* Cs4Ca2Cl4IBr3 [Amm2], +1% uniaxial strain along [010], other dimensions held: HSE06 ⟨d$_{NN}$⟩ 3.086 Å, min. Cl–1NN distance 2.739 Å, maximum distance from Cl to its first-shell neighbors 2.748 Å
* C$_{10}$H$_{10}$Br$_{4}$N$_{2}$Pt [C2/m, No. 12], +4.5% shear strain between [001] and [010]: HSE06+D3 ⟨d$_{NN}$⟩ 1.346 Å, min. H–1NN distance 1.030 Å, maximum distance from H to its first-shell neighbors 1.082 Å
* NiSbO4 [I41md], on the lattice of NiPO4: r2SCAN ⟨d$_{NN}$⟩ 1.806 Å, average of the 4 shortest interatomic distances from the Sb site 1.867 Å
* MoSi2 [P6422], on the lattice of TaSi2: PBEsol ⟨d$_{NN}$⟩ 2.579 Å, average of the 10 shortest interatomic distances from the Mo site 2.688 Å
* TbOF [Cmme, No. 67], on the lattice of ErOF: PBEsol ⟨d$_{NN}$⟩ 2.266 Å, average of the 9 shortest interatomic distances from the Tb site 2.365 Å
* y-Y$_{2}$Si$_{2}$O$_{7}$, +6.75% shear strain between [001] and [010]: r2SCAN ⟨d$_{NN}$⟩ 1.725 Å, min. O–1NN distance 1.606 Å, maximum distance from O to its first-shell neighbors 1.678 Å
* Zr4HfTaMo2C8 [C2/m], +2% biaxial strain in the (001) plane, other dimensions held: r2SCAN ⟨d$_{NN}$⟩ 2.290 Å, min. Zr–1NN distance 2.330 Å, maximum distance from Zr to its first-shell neighbors 2.368 Å
* ZrPd$_{2}$Sb [P6$_{3}$/mmc, No. 194], on the lattice of ZrNi2Sb: r2SCAN ⟨d$_{NN}$⟩ 2.595 Å, average of the 11 shortest interatomic distances from the Pd site 2.723 Å